Crystal  Symmetry  Functional  Result
iron hydride (Fe₆H)  No. 129  DFT-r2SCAN  density 7.69 g/cm³; energy above competing phases 17 meV/atom; cohesive energy 4.32 eV/atom; states at Fermi level 0.58 per eV per atom
TaFe2As3  Amm2  r2SCAN+rVV10  density 9.10 g/cm³; energy above competing phases 83 meV/atom; cohesive energy 4.81 eV/atom; states at Fermi level 0.31 per eV per atom
strontium tin tungsten oxide (Sr₂SnWO₆)  No. 193  DFT-r2SCAN  density 4.89 g/cm³; energy above competing phases 307 meV/atom; cohesive energy 5.56 eV/atom
Cu₂AsF  No. 2  r2SCAN+rVV10  density 6.37 g/cm³; energy above competing phases 43 meV/atom; cohesive energy 3.77 eV/atom; states at Fermi level 0.22 per eV per atom